Computed values

rev-vdW-DF2//r2SCAN+rVV10 gives the reaction N-H* + Hf(OiPr)4 → N-Hf(OiPr)3* + iPrOH (Hf(OiPr)4 = tetraisopropoxohafnium) at a full inhibitor layer of acetic acid (bound by AcOH + NH2* → C2H3O2* + NH3; 4.3 per nm²) on a-Si3N4 surface bearing 4.3 NH2 groups and 4.3 NH groups per nm² (simulation cell cross-section 1.16 nm²) (remark: not checked against measurements; crowded by its periodic images; its edge-sharing tetrahedra may be unusually reactive; one patch of a glass that a learned potential made; the slab has a lower form) an activation barrier (from the adsorbed state) of 1.73 eV.
HSE06-D3(BJ)//r2SCAN+rVV10 gives the etch step CH3Cl(g) → CH3 (on 1 O and 1 Sr) + Cl (on 2 Sr) (CH3Cl breaking its C-Cl bond) on bare tetragonal SrTiO3(001), SrO-ended (1.21 nm² cell) (remark: not checked against measurements) an activation barrier (from the adsorbed state) of 1.21 eV, a transition-state energy (relative to the separated reactants) of 0.66 eV and a reverse barrier of 2.72 eV.